Calculated properties

Calculations on LaZn3Ga (space group I4mm) with DFT (r2SCAN) yield a heat of formation of -0.49 eV per atom.